With HSE06 on r²SCAN geometries, we obtain for a Zn atom (bonded to 5 O; 2.61 Å from the defect) at interstitial H (charge -1; as a hydroxyl; nearest metals Ga at 2.2 Å, In at 2.5 Å, Zn at 2.6 Å, Ga at 2.7 Å and Ga at 2.8 Å) in amorphous InGaZnO₄ generated with a cooling rate of 3 K/ps (remark: such values missed their lab check; a learned potential made the glass; it may ionize in a larger cell; metals trap two of the electrons, and in HSE06 such forms are almost never as stable as charge +1; includes a lasting rearrangement of the glass) a ⁶⁷Zn quadrupolar coupling constant C_Q of -26.5 MHz.